Calculated properties

At the AM05 level, MgTl2SiTe4 (I-42m, No. 121) (+3% uniaxial strain along [100]) shows a V/N of 31.4 Å^3/atom.

At the DFT (r2SCAN) level, VGa (Cmcm) (-0.75% biaxial strain in the (001) plane) shows an a of 2.673 Å, a lattice parameter b of 9.967 Å, a length of lattice vector c of 4.147 Å, a ρ_calc of 7.254 g cm⁻³, an average nearest-neighbor distance of 2.514 Å and a shortest center-to-vertex distance in the V coordination polyhedron of 2.514 Å.

At the PBE0 level, MgHg3SeTe3 (R3m) shows a theoretical band gap E_g of 0.73 eV.

According to DFT (r2SCAN), InGa4As2Sb3 (Imm2, No. 44) has a formation enthalpy of -0.28 eV per atom.

At the hybrid DFT (HSE06) level, SrNbSbO6 (Cm, No. 8) (on the lattice of BaNbSbO6) shows a theoretical band gap E_g of 4.51 eV.

In experiments on AgInO2 (R-3m), the band gap is 2.0 eV. According to HSEsol, delafossite AgInO2 (R-3m, No. 166) has a theoretical band gap E_g of 1.64 eV.

At the DFT-PBEsol level, ZrTiPt (Imma) shows a compression modulus of 176 GPa.

According to HSE06+D3, Ar (Pm-3n, No. 223) (at 1.5 GPa) (remark: without LO-TO splitting) has a highest phonon wavenumber at q = 0 (without LO–TO splitting) of 158 cm-1.

According to SCAN+rVV10, Al4PAsSb2 (P-4m2, No. 115) has a V/N of 25.1 Å^3/atom.

At the HISS level, Lu2Pt2Al (C2/m) shows a V/N of 19.9 Å^3/atom.

At the WC level, TaZnAl (P4/nmm, No. 129) shows a near-Fermi-level density of states (DOS, window half-width ≈ 0.2 eV) of 0.487 states/eV per atom.

At the DFT-PBEsol level, BaAuZn2Si (I4mm) shows a compression modulus of 73 GPa.